- T′-La2CuO4 (I4/mmm), vanadium dopant on a Cu site, 1-in-5 replacement: r²SCAN energy of substitution -3.54 eV
- gamma-Ti3O5 (C2/c), Cu substituting for Ti (site 2 of 2), 1 in 12: HSE06 energy of substitution 3.54 eV
- Cd2Zn4S3Se3 (P3m1), Te dopant on a S site (Te_S) (site 1 of 3), 1-in-12 replacement: MACE-MPA-0+D3(BJ) (machine-learned potential) energy of substitution 0.81 eV
- Ca2GeS4 (P21), N dopant on a S site (N_S) (site 3 of 4), 1-in-16 replacement: HSE06 energy of substitution 3.19 eV